Calculated properties

- Ge(100)-(2×1), with one Cl on each dimer atom, recoil ejection of GeCl from the surface, kick 50° from the outward normal at a random open azimuth to the group GeCl as a whole, which has 3 Ge-Ge bonds to the surface and whose Ge lies 2.03 Å below the highest atom, 1.28 nm² cell at 0 K, one trajectory after a recoil of 10.4 eV: r²SCAN molecular dynamics greatest force pulling the GeCl back 1.94 eV/Å, rise of the GeCl at the greatest force 0.760 Å, angle of its flight from the normal (as the GeCl comes clear) 67 degrees, kinetic energy of its lateral motion (as the GeCl comes clear) 3.19 eV, kinetic energy of its rotation and vibration (as the GeCl comes clear) 0.07 eV, kinetic energy of the slab (as the GeCl comes clear) 0.80 eV
- Si0.5Ge0.5(100)-(2×1), with one H on each dimer atom, then modified (H replaced by Cl: 4.9 per nm²), recoil ejection of GeCl from the surface, kick along the outward normal to the group GeCl as a whole, which has 2 Ge-Si and 1 Ge-Ge bonds to the surface and whose Ge lies 2.10 Å below the highest atom, 1.22 nm² cell at 0 K, one trajectory after a recoil of 7.221 eV: r²SCAN molecular dynamics greatest force pulling the GeCl back 4.02 eV/Å, rise of the GeCl at the greatest force 1.11 Å, angle of its flight from the normal (as the GeCl comes clear) 38 degrees, kinetic energy of its lateral motion (as the GeCl comes clear) 0.17 eV, kinetic energy of its rotation and vibration (as the GeCl comes clear) 0.12 eV, kinetic energy of the slab (as the GeCl comes clear) 1.02 eV